Computed values

rev-vdW-DF2 run on Ru(PF3)5 on Ru(0001) finished: maximum Ru-P bond length within the adsorbate = 2.26 angstrom, maximum F-P bond length within the adsorbate = 1.58 angstrom